First-principles data

When gaseous FeCp2 (name: bis(cyclopentadienyl)iron) is calculated with ωB97M-V//ωB97X-D3(BJ) (remark: may be wrong, to judge by measurements), the vertical ionization energy is 6.55 eV.

We ran RPBE//r2SCAN+rVV10 on (cyclopentadienyl)tris(dimethylamido)hafnium adsorbed on bare Co(0001) (0.84 nm² cell) (remark: not checked against measurements; crowded by its periodic images) and found that its molecular adsorption energy (negative if bound) is 1.88 eV.

We ran HSE06 on r2SCAN geometries on an O atom (bonded to 1 In and 3 Zn at 1.99 to 2.13 Å) in amorphous InGaZnO4 cooled from the melt at 3 K/ps (pristine, quenched model 7) (remark: such values missed their lab check; a learned potential made the glass) and found that its quadrupole coupling C_Q of ¹⁷O is 2.60 MHz.

We ran HSE06 on r2SCAN geometries on an In atom (bonded to 6 O at 2.10 to 2.26 Å) in amorphous indium zinc oxide with an atomic In:Zn ratio of 5:1 (pristine, quenched model 1) (remark: such values missed their lab check, which had only other elements; a learned potential made the glass) and found that its quadrupole coupling C_Q of ¹¹⁵In is 67 MHz.

When the band of the scissor of OH2 bonded to Ga (the lower in wavenumber of 2 such; 2 modes per cell) on GaN(0001), with OH on three in four of the top Ga atoms and H2O on the rest (1.0 nm² cell) is calculated with r2SCAN+rVV10 (remark: the slab has an unscreened polarization field), the harmonic wavenumber (intensity-weighted mean) is 1540 cm-1 and the harmonic wavenumber with D in place of H is 1119 cm-1.

We ran ωB97X-D3(BJ) on gaseous YCl3(NH3) (name: amminetrichloroyttrium) and found that its Y-Cl distance (center to ligand) is 2.460 Å, its Y-N distance is 2.422 Å, its smallest Cl-Y-Cl angle is 119 degrees, its largest Cl-Y-Cl angle is 120 degrees and its Cl-Y-N angle is 95 degrees.

We ran rev-vdW-DF2 on the reaction NH3* → NH2* + H* on Mo(110) precovered with 2.7 CH2CHCH2 per nm² (1.12 nm² cell) (remark: this method missed its lab check on clean surfaces' barriers; the barrier may be too high, as the path starts above the reactants' lowest state; any barrier to entering the layer is left out) and found that its energy of the transition state relative to the gas-phase reactant is -0.03 eV.

We ran r2SCAN ΔSCF on r2SCAN+rVV10 geometries on a C atom (bonded to H, N and 2 C; one of 2 alike) of intact adsorbed SiH3(NiPr2) on clean MgO(100) surface (adsorption density 0.71 nm⁻²) (remark: its lab check passed, but had no case like this) and found that its core-level C 1s binding energy (from the vacuum level of the adsorbate-free surface, calibrated to one measured line) is 289.81 eV.

We ran DD-RSH-CAM on interstitial Ta in β-MoSi2 (space group P6222) (remark: an unsure finite-size correction; a lower state may be missing; the guest may have taken a host atom's site; spin-orbit coupling matters here, and is left out; less sure for a partly filled d or f shell; this method missed its lab check) and found that its transition level above valence band (+1/-1) is 0.15 eV and its transition level below conduction band (+1/-1) is 0.21 eV.

When Gd-substituted polar orthorhombic Hf0.5Zr0.5O2 with Gd on 6.25% of cation sites and 1.56% of the O sites vacant to compensate it (ε = -1% (biaxial), (001) film, Hf15Zr15Gd2O63 SQS supercell, uniform P reversal, oxygen moving across the cation planes via a Pbcm structure) is calculated with r2SCAN (remark: the same calculation in r2SCAN+rVV10 missed its lab check; real films switch at far lower fields), the intrinsic coercive field from the path's steepest slope (forward) is 18.2 MV/cm and the intrinsic coercive field from the path's steepest slope (backward) is 17.3 MV/cm.

We ran r2SCAN+rVV10//rev-vdW-DF2 on the surface reaction cyclo[CCCCHCHCH]* → CCHCHCHCC* on a RuAl(100) surface terminated by Al (remark: the same calculation in rev-vdW-DF2 missed its lab check; only an estimate, as no saddle converged) and found that its activation barrier from the adsorbed reactant is 2.17 eV.

We ran r2SCAN+rVV10//rev-vdW-DF2 on the elementary step NH2* → NH* + H* on the Si-terminated (210) surface of TiSi (cell with b < c < a) (remark: the same calculation in rev-vdW-DF2 missed its lab check) and found that its activation barrier from the adsorbed reactant is 0.94 eV.

When interstitial O at the NiAl(110)/Ta-terminated WC-type TaN(0001) interface (one solute atom per 1.51 nm², with TaN strained 1.5% and -0.6% to fit a 13:20 surface-cell match at 16.1° rotation) is calculated with PBEsol (remark: the same calculation in r2SCAN missed its lab check; an idealized interface, with no sites tried inside the TaN; the conductor would break within itself first), the Rice-Wang change in the work of separation per solute atom (negative if embrittling) (solute on the NiAl fracture surface) is -0.03 eV.

We ran PBEsol ΔSCF on r2SCAN+rVV10 geometries on a C atom (in C4H13N2Si; bonded to 3 H and N; one of 4 alike) of reacted SiH(NMe2)3 (split into C4H13N2Si (on O) and C2H6N (on Si)) on dried amorphous SiO2, with strained, exposed Si and 1.4 free OH per nm² (coverage 0.69 per nm²) (remark: its lab check passed, but had no case like this; one small patch, and a learned potential made the glass; the surface is metastable, as it has a lower form; other products may be lower) and found that its core-level C 1s binding energy (from the vacuum level of the adsorbate-free surface, calibrated to one measured line) is 291.27 eV.

We ran r2SCAN+rVV10 on monoclinic (P21/c) HfO2 with Gd on 6.25% of the cation sites and Nb on 6.25% of the cation sites (stress-free, one quasi-random Hf28Gd2Nb2O64 cell) and found that its mean Born effective charge of Gd is 4.00 e, its mean Born effective charge of Hf is 5.17 e, its mean Born effective charge of Nb is 6.18 e and its mean Born effective charge of O is -2.58 e.

When vacant O site in amorphous In–Zn oxide (In:Zn = 2:1) is calculated with r2SCAN + transition-state theory (remark: a learned potential made the glass; not checked against measurements), the standard deviation over samples of the activation energy of the defect's diffusivity (charge +2, 100 to 400 °C) is 0.31 eV.

When a surface Ir atom (bonded to 9 Ir, and to N of the adsorbate; 0.2 Å above the adsorbate-free surface's top heavy atom; one of 2 alike) beside intact adsorbed Zr(NMe2)4 on clean Ir(111) surface (adsorption density 0.98 nm⁻²) is calculated with r2SCAN ΔSCF on r2SCAN+rVV10 geometries (remark: its lab check passed, but had no case like this), the core-level Ir 4f7/2 binding energy (from the Fermi level, calibrated to one measured line) is 60.69 eV, the core-level Ir 4f7/2 binding-energy shift (relative to the substrate's own line) is -0.12 eV, the initial-state part of the Ir 4f7/2 shift (relative to the substrate's own line) is -0.22 eV and the final-state (screening) part of the Ir 4f7/2 shift (relative to the substrate's own line) is 0.10 eV.

We ran DD-RSH-CAM on the Ni interstitial in gallium aluminum nitride GaAl7N8 (space group No. 8) (alloy with an ordered atomic arrangement) and found that its distance from the Ni atom to its nearest neighbour, N (charge +2) is 2.05 Å, its distance from the Ni atom to its nearest neighbour, N (charge +1) is 2.02 Å, its distance from the Ni atom to its nearest neighbour, N (charge 0) is 1.89 Å, its distance from the Ni atom to its nearest neighbour, N (charge -1) is 1.84 Å and its distance from the Ni atom to its nearest neighbour, N (charge -2) is 1.83 Å.

We ran HSE06 on wurtzite GaN with Sc on 4.17% of the cation sites (stress-free, one quasi-random Ga46Sc2N48 cell) (remark: not checked against measurements) and found that its electromechanical coupling kt² is 2.0 %.

When WF5 on Si-terminated tetragonal WSi2(112) is calculated with RPBE//rev-vdW-DF2 (remark: the same calculation in rev-vdW-DF2 missed its lab check; some starts fell apart, so it may be short-lived), the adsorption energy (negative if bound) is -1.40 eV and the formation energy (against W(s), HF(g) and H2(g)) is -2.24 eV.

When the gas-phase dissociation IrI(CO)2 → IrI(CO) + CO is calculated with PBE0-D3(BJ)//ωB97X-D3(BJ) (remark: not checked against measurements; includes a large, rough spin-orbit shift; a ground state's spin is unsure), the bond dissociation energy at 0 K is 2.65 eV.

We ran RPBE//rev-vdW-DF2 on H loss from adsorbed MoO(NH3)Cl2 to give MoO(NH2)Cl2* and H* on β-Mo2N(001) with Mo/N termination (remark: this method puts whole depositions too far uphill) and found that its reaction energy (each species adsorbed separately) is -0.79 eV.

We ran PBEsol on HSE06 geometries on the Ta interstitial in diamond cubic elemental silicon (charge +1, spin 1, about C3v symmetry, nucleus: Si with 4 Si at 2.34 to 2.46 Å and 1 Ta at 2.81 Å, 2.81 Å from the atom with the most spin, mean of 3 alike) (remark: the ground state is unsure; sensitive to the k-mesh) and found that its net spin on the atom (in its Voronoi cell) is 0.049 electrons.

When one Sb atom on suspended single-layer 1T-SnS2 with a closest-spaced pair of V_S, one per face is calculated with HSE06+rVV10 on r2SCAN+rVV10 geometries (remark: the same calculation in r2SCAN+rVV10 missed its lab check), the binding energy (at its deepest site, against the free atom, positive if bound) is 2.30 eV, the energy relative to the free atom (at the transition state for passing through) is -0.22 eV, the energy relative to an adatom on the pristine sheet (at its deepest site) is -1.61 eV and the energy relative to an adatom on the pristine sheet (at the transition state for passing through) is 0.47 eV.